| Crystal | Space group | Theory | Bulk modulus [GPa] | experiment |
|---|---|---|---|---|
| CoAuS2 | P63/mmc, no. 194 | DFT (r2SCAN) | 116 | - |
| SiO2 | R-3, no. 148 | DFT (r2SCAN) | 12 | SiO2 (phase not stated): bulk modulus = 38 GPa (silica) |
| Zr5N2 | C2/c, no. 15 | DFT (r2SCAN) | 153 | - |
| AgNbSe2 | P63/mmc, no. 194 | DFT (r2SCAN) | 80 | - |
| Ta2Ga3Al3 | P-4m2, no. 115 | DFT (r2SCAN) | 145 | - |
| PbSb2O6-type MnSb2O6 | - | r2SCAN+U | 130 | - |
| YGaTeO6 | P-31c, no. 163 | DFT (r2SCAN) | 161 | - |
| Sc2SnS | R3m, no. 160 | DFT (r2SCAN) | 86 | - |
| Pb2V3O9 | P1, no. 1 | r2SCAN+U | 61 | - |
| MgTiNi | P4/nmm | DFT (r2SCAN) | 80 | - |
| LaY3Se4 | Pm-3m, no. 221 | r2SCAN+rVV10 | 84 | - |
| CoGaAl2 | Cmcm, no. 63 | DFT (r2SCAN) | 120 | - |
| Ag2HfTe3 | C2/m | r2SCAN+rVV10 | 42 | - |
| SrCaS2 | P4/mmm, no. 123 | r2SCAN+rVV10 | 58 | - |
| CuInTeS | R3m, no. 160 | r2SCAN+rVV10 | 61 | - |
| Ca2Pt7AlAs3 | I-4m2 | DFT (r2SCAN) | 146 | - |